DFT results

Compound & Space group & Case & Theory & Result & lab value \\
\hline
ordered CsCaBr$_{2.5}$Cl$_{0.5}$ & I4/mmm, No. 139 & - & DFT-PBE & bulk modulus B 20 GPa & - \\
A-type Lu2O3 & P-3m1 & (10-11) surface, 8.1 Å film & DFT-PBEsol & mean distance to the closest neighbouring atom 2.188 Å; slab thickness d between the centres of the outermost atoms 7.175 Å; closest atom–atom distance 2.128 Å & - \\
CMoV & I$\bar{4}$m2, No. 119 & - & DFT-PBEsol & lowest optical phonon frequency at Γ (imaginary shown as negative) 155.8 cm⁻¹ & - \\
TiGe2O6 & C2 & - & DFT-HSE06 & calculated energy band gap 5.8 eV & - \\
Ni$_{3}$Ru & Pmmn, No. 59 & - & DFT-PBEsol & cell volume per atom 11 A^3/atom & - \\
ordered PtGe$_{0.5}$Si$_{0.5}$ & Pmc2$_{1}$, No. 26 & neutral Ge vacancy (VGe), 32-atom cell & DFT-PBEsol & density of states within about 0.4 eV of the Fermi energy 0.251 states/eV per atom & - \\
In$_{2}$SeTe$_{3}$Zn & Cm, No. 8 & - & DFT-r2SCAN & hole conductivity effective mass (directional harmonic mean) 0.264 m0; ΔE$_{mix}$ vs. I$\bar{4}$2m ZnIn$_{2}$Se$_{4}$ and I$\bar{4}$2m ZnIn$_{2}$Te$_{4}$ 8.297 meV per atom & - \\
CuAlTe2 & R-3m & (11-20) surface, 8.0 Å film & DFT-PBEsol & calculated direct band gap 1.896 eV & bulk CuAlTe2 (chalcopyrite, I-42d): band gap = 2.06 eV (300 K) \\
cuprite dicopper oxide & - & (111) slab, 10.0 Å film & PET-OMat-S+D3(BJ) (machine-learned potential) & specific surface energy 1.2 J m⁻² & - \\
tantalum monoboride & Fm$\bar{3}$m, No. 225 & (110) slab, 11.4 Å film & PBE+SOC & electron work function 4.3 eV & TaB (Cmcm): work function = 2.9 eV \\
Ag$_{2}$Au & P$\bar{3}$m1, No. 164 & (0001) slab, 21.7 Å film & DFT-PBE & electron work function 4.5 eV & - \\
Ga$_{3}$Ta$_{2}$ & P4/m, No. 83 & (100) slab, 9.5 Å film & DFT-PBEsol & electron work function 4.0 eV & - \\
BPTa$_{2}$ & R$\bar{3}$m, No. 166 & (11$\bar{2}$0) slab, 5.0 Å film & r2SCAN+rVV10 & electron work function 4.6 eV & - \\
InLi$_{4}$Na$_{2}$Sb & R$\bar{3}$m, No. 166 & - & MACE-MPA-0 (machine-learned potential) & lowest optical phonon frequency at Γ (imaginary shown as negative) 62.47 cm⁻¹ & - \\
InGa3Se4 & P3m1 & neutral In vacancy, under -1% of biaxial strain in the (0001) plane, 32-atom cell & DFT-HSE06 & net μ$_{spin}$ per cell 1 μB; max. atomic spin moment m$_{s}$ 0.231 μB & - \\
zinc-blende SiGe & F-43m & (110) surface, 9.8 Å film, hydrogen-capped & HSEsol & CBM depth below vacuum 3.3 eV & - \\